DFT results

## monoclinic S6SnZr2 (C2/m)
r²SCAN+D3(BJ) results
formation energy: -1.4 eV/atom

## tetragonal BCu2InS4 (I-4)
r²SCAN-L results
formation energy: -0.5 eV/atom

## K2GeClBr3 (Immm)
r2SCAN results
formation energy: -1.5 eV/atom

## trigonal Br6CsPbSb (P312)
MS2 results
remark: doubtful: it includes the strain energy of another functional's geometry
formation energy: -1.1 eV/atom

## orthorhombic AlGa2In3Sb6 (C222)
r2SCAN results
formation energy: -0.2 eV/atom

## Sb4O2S2TeSe (Cm)
PBEsol results
remark: doubtful: it includes the strain energy of another functional's geometry
formation energy: -0.5 eV/atom

## tetragonal AlIn2Lu (P4/mmm)
r2SCAN results
formation energy: -0.4 eV/atom

## orthorhombic F4LaLu3O4 (Imm2)
PBEsol results
formation energy: -3.5 eV/atom

## cubic AlBaHfIr (F-43m)
SCAN results
formation energy: 0.0 eV/atom

## cubic CdNSc3 (Pm-3m)
RPA@r²SCAN results
remark: doubtful: it includes the strain energy of another functional's geometry
formation energy: -1.0 eV/atom

## AgBSnO4 (I-4)
PBEsol results
formation energy: -1.5 eV/atom

## Zr3GeO8 (C2/m)
PBEsol results
formation energy: -3.0 eV/atom

## Sb4S3SeTe2 (R3m)
r²SCAN+D3(BJ) results
formation energy: -0.2 eV/atom

## ZnTiF6 (Fm-3m)
RPA@r²SCAN results
formation energy: -3.1 eV/atom

## AuGaSSe (P63mc)
LDA results
formation energy: -0.1 eV/atom

## Mg3InGaO6 (R3m)
SOGGA results
remark: doubtful: it includes the strain energy of another functional's geometry
formation energy: -2.3 eV/atom

## LiCaZn4Ga2Al2 (C222)
r2SCAN results
formation energy: -0.2 eV/atom

## tetragonal HfNbPdTi (P4mm)
MS2 results
remark: doubtful: it includes the strain energy of another functional's geometry
formation energy: -0.3 eV/atom

## Co10SiGe (C2/m)
r2SCAN results
formation energy: 0.0 eV/atom

## cubic AsLaPd (F-43m)
PET-OMat-S (machine-learned potential) results
formation energy: -1.1 eV/atom

## rhombohedral Hf2PtV3 (R-3m)
PET-OMat-S (machine-learned potential) results
formation energy: -0.4 eV/atom

## In3AlAs3Sb (R3m)
r²SCAN+D4 results
remark: doubtful: it includes the strain energy of another functional's geometry
formation energy: -0.3 eV/atom

## Zn2C (P-3m1)
r²SCAN-L results
formation energy: 0.9 eV/atom

## cubic AgCu2Ru (F-43m)
LDA results
formation energy: 0.6 eV/atom